formula  case  theory  remark  result
bixbyite indium sesquioxide  K_In center, S6-symmetric In site, charge -2, no free-carrier scattering, 1e20 defects/cm³  HSE06 (partly with r²SCAN force constants) + T-matrix and Boltzmann transport  the same calculation in r2SCAN missed its lab check on dopants that give free carriers  mean phonon-defect scattering rate τ⁻¹ at 0.5 THz from the mass perturbation V_M alone 0.0062 ns⁻¹; mean phonon-defect scattering rate τ⁻¹ at 1 THz from the mass perturbation V_M alone 0.094 ns⁻¹; mean phonon-defect scattering rate τ⁻¹ at 1.5 THz from the mass perturbation V_M alone 0.46 ns⁻¹; mean phonon-defect scattering rate τ⁻¹ at 2 THz from the mass perturbation V_M alone 1.5 ns⁻¹; mean phonon-defect scattering rate τ⁻¹ at 3 THz from the mass perturbation V_M alone 13 ns⁻¹; mean phonon-defect scattering rate τ⁻¹ at 4 THz from the mass perturbation V_M alone 25 ns⁻¹
α-Al₂O₃(0001), hydroxylated, 15.3 bridging OH groups/nm²  reaction O-H* + Hf(OtBu)4 → O-Hf(OtBu)3* + tBuOH (first ligand exchange), 1.37 nm² cell  ωB97M-V//r²SCAN+rVV10  r2SCAN+rVV10 missed its lab check on barriers  energetic span of the reaction path, desorption included (largest rise from any state to a later one) 0.54 eV
OH⁻-induced Si–Si cleavage of SiH(SiH₃)(OH)-SiH₃ in water (cluster model for Si)  3 further explicit waters, etchant at 1 mol/L, associative path  ωB97M-V/SMD//B3LYP-D4  this method missed its lab check  product complex (PC) electronic energy relative to infinitely separated reactants -164.3 kJ mol⁻¹
CH₂NH* → CHNH* + H* on the N-terminated ε-TaN(101̄1) surface  -  optB88-vdW//rev-vdW-DF2  the same calculation in rev-vdW-DF2 missed its lab check  activation energy from the adsorbed reactant 0.55 eV; energy of the activated complex relative to the reactant in the gas phase -2.76 eV